Computed values

crystal & space group & case & method & remark & result \\
\hline
LaHfCo10 & Pmmm & neutral Co vacancy (site 3 of 5), 24-atom cell & DFT (r2SCAN) & - & density of states within about 0.4 eV of the Fermi level 0.870 states/eV per atom; spin polarisation near the Fermi level -59.95 %; net spin moment of the cell 28.07 μB; largest spin moment on one atom 1.845 μB \\
ordered HfSe1.5Te0.5 & C2/m & I_{Te} defect, 1-in-4 replacement & HSE06+D3(BJ) & - & density of states within about 0.4 eV of the Fermi level 0.200 states/eV per atom \\
Bi5InCa2 & I4/mmm & - & r²SCAN+D3(BJ) & - & density of states within about 0.4 eV of the Fermi level 0.457 states/eV per atom \\
AlAgY & P3m1 & - & DFT (PBEsol) & - & density of states within about 0.4 eV of the Fermi level 0.629 states/eV per atom \\
Mg3Cu2In2 & P2/m & - & BEEF-vdW & - & density of states within about 0.4 eV of the Fermi level 0.334 states/eV per atom \\
GaCo3C & Pm-3m & - & DFT (r2SCAN) & - & density of states within about 0.4 eV of the Fermi level 0.724 states/eV per atom \\
InHf2C MAX phase & P6_3/mmc & Ta_{Hf} defect, with 25% tantalum & DFT (r2SCAN) & - & density of states within about 0.4 eV of the Fermi level 0.301 states/eV per atom \\
MoTiGe4 & C2/m & Vac_{Ge}[0] defect (next to 5 Ge, 3 Mo and 2 Ti), cell size N_atoms = 36 & r²SCAN+SOC & - & density of states within about 0.4 eV of the Fermi level 0.460 states/eV per atom \\
RuNb3 & Fm-3m & C_{i}[0] defect, cell size N_atoms = 32 & DFT (PBEsol) & - & density of states within about 0.4 eV of the Fermi level 0.603 states/eV per atom \\
ordered ScSe0.5S0.5 & P6_3/mmc & Vac_{Se}[0] defect, cell size N_atoms = 32 & hybrid DFT (HSE06) & doubtful: the average over energy may be far from the value at the Fermi level itself, and can even change the other way & density of states within about 0.4 eV of the Fermi level 0.338 states/eV per atom \\
CuNi2S6 & C2/m & - & HISS+SOC & - & density of states within about 0.4 eV of the Fermi level 0.261 states/eV per atom \\
Y8Sb3Te4 & C2/m & - & hybrid DFT (HSE06) & - & density of states within about 0.4 eV of the Fermi level 0.401 states/eV per atom \\
Sc8Si3Te4Se & R-3m & W_{Sc} defect (next to 3 Si and 3 Te), 1-in-16 replacement & rev-vdW-DF2 & - & density of states within about 0.4 eV of the Fermi level 0.424 states/eV per atom \\
InCu4Ca & F-43m & - & vdW-DF-C09 & - & density of states within about 0.4 eV of the Fermi level 0.424 states/eV per atom \\
Al3PdRh2 & P4/mmm & Hg_{Al} defect (8-fold site), with 16.7% mercury & DFT (PBEsol) & - & density of states within about 0.4 eV of the Fermi level 0.313 states/eV per atom \\
GaRu2La5 & Fmmm & - & mBEEF & - & density of states within about 0.4 eV of the Fermi level 0.862 states/eV per atom \\
ScHfSb & P4/nmm & Sn substituting for Sb, 1 in 8 & r²SCAN+SOC & - & density of states within about 0.4 eV of the Fermi level 0.728 states/eV per atom \\
Mo3TiTe8 & Pmm2 & Mo_{Te}[0] defect (site 4 of 4), cell size N_atoms = 24 & DFT (LDA) & - & density of states within about 0.4 eV of the Fermi level 0.617 states/eV per atom \\
ZnRh9Nb2 & P4/mmm & Nb_{Zn}[0] defect, cell size N_atoms = 48 & N12 & - & density of states within about 0.4 eV of the Fermi level 0.839 states/eV per atom \\
Mo3Ta & P4/nmm & Zr_{Ta} defect, 1-in-8 replacement & hybrid DFT (HSE06) & - & density of states within about 0.4 eV of the Fermi level 0.342 states/eV per atom \\
GaZr2S4 & P2/m & - & DFT (PBEsol) & - & density of states within about 0.4 eV of the Fermi level 0.323 states/eV per atom \\
Ni2PtCo3Fe6 & P4/mmm & - & DFT (LDA) & - & density of states within about 0.4 eV of the Fermi level 1.186 states/eV per atom; spin polarisation near the Fermi level -38.23 %; largest spin moment on one atom 2.572 μB \\
AlCuRhHf & F-43m & - & SG4 & - & density of states within about 0.4 eV of the Fermi level 0.562 states/eV per atom \\
Ge2SiC & R3m & neutral Si-on-C antisite, 28-atom cell & r²SCAN+rVV10 & - & density of states within about 0.4 eV of the Fermi level 0.091 states/eV per atom \\